Simulation summary

LDA run on Au₇Fe (I4/mmm, #139) finished: magnetic moment = 0.00 μB per atom
PET-OMat-S+D3(BJ) (machine-learned potential) run on WMoSSe3 (Cm) finished: incompressibility = 56 GPa